{"compound": "InAgLa", "space_group": "P-6m2", "method": "r²SCAN", "indium electric field gradient (Vzz) [×10²¹ V/m²]": 14.9, "quadrupole asymmetry parameter for indium": 0.00, "absolute value of eQV_zz/h at the indium nucleus [MHz]": 278, "highest NQR transition frequency for In [MHz]": 46.3}
{"compound": "In6IBr5", "space_group": "C2/m", "method": "r2SCAN+rVV10", "iodine electric field gradient (Vzz) [×10²¹ V/m²]": 9.13, "quadrupole asymmetry parameter for iodine": 0.88, "absolute value of eQV_zz/h at the iodine nucleus [MHz]": 152, "highest NQR transition frequency for I [MHz]": 41.0}